Computed values

When a Ni-for-Cu substitution in stannite-type copper cadmium tin selenide (sublattice concentration 1/8) is calculated with DFT-r2SCAN, the ΔE_sub is 0.57 eV. We ran vdW-DF3-opt2 on the (0001) surface plane of hafnium indium nitride Hf6In2N in P-3m1 (15.3 Å thick film) (remark: doubtful: it includes the strain energy of another functional's geometry) and found that its surface energy σ is 1.95 J/m². When the (001) surface plane of titanium tantalum oxide TiTaO4 in P2/c (5.0 Å thick film) is calculated with DFT-HSE06, the net magnetic moment μ is 0.17 μ_B/atom. We ran HSEsol on MgSc5Ir4 intermetallic in P4/mmm and found that its mean density of states in a window of roughly ±0.2 eV centred on E_F is 0.258 states/eV per atom.